{"compound": "RhBO3", "space_group": "No. 167", "method": "derived from a search for surface states (r2SCAN)", "surface-to-bulk band gap ratio (semilocal DFT) [%]": 55}
{"compound": "orthorhombic LaGaO3", "space_group": "No. 62", "method": "r2SCAN0", "net spin moment [μB/atom]": 0.0}
{"compound": "MnNiSi2", "space_group": "No. 4", "method": "r2SCAN+rVV10", "compression modulus [GPa]": 191}
{"compound": "B2 RhAl", "space_group": "Pm-3m", "system": "(110) surface", "method": "RPBE", "energy of oxygen adsorption with the revised Perdew–Burke–Ernzerhof (RPBE) functional [eV]": -0.188}